DFT results

A pair made of substitutional yttrium on the zirconium site and substitutional tantalum on the zirconium site (YZr–TaZr) in monoclinic zirconia (space group #14) (charge -1, spin 1/2, about C1 symmetry, nucleus: Zr with 7 O at 2.01 to 2.31 Å, 3.93 Å from the atom with the most spin) was studied in PBEsol on HSE06 geometries, where its ∫(ρ↑ − ρ↓) dV over the atom's Voronoi cell equals 0.043 electrons.
Within RPBE//rev-vdW-DF2, the elementary step Al(CH3)2(ads) + ZrBr4(ads) → Al(CH3)2Br(ads) + ZrBr3(ads) on Al-terminated D0_23 ZrAl3(110) (remark: this method puts whole depositions too far uphill) is found to have a ΔE_r (each adsorbed species calculated separately) of 0.30 eV.
The reaction In-O + HBr → In-Br + H-O of one molecule with one In-O bond in amorphous phase of In2O3 (at one 2.19 Å bond picked as typical, with the attacked In bonded to 6 O, and the leaving O to 4 In at angles of 97°, 98° and 99° to the bond) was studied in r2SCAN+rVV10 (remark: a learned potential made the glass), where its computed HOMO–LUMO gap at Γ of the initial molecule-free cell equals 1.03 eV.
Within harmonic transition-state theory on rev-vdW-DF2, H transfer to the surface (SiH4* → SiH3* + H*) on the Si-terminated Mo3Si(110) slab with a preadsorbed F layer of 17.7 atoms nm⁻² (1.35 nm² cell) (remark: this method missed its lab check on clean surfaces' barriers; the barrier may be too high, as the path starts above the reactants' lowest state; the surface itself rearranges; the layer rearranges into a higher form than its reference, and a lower one may exist) is found to have a log10 of the reactive sticking coefficient at 300 °C, neglecting site blocking by the layer of -22.1.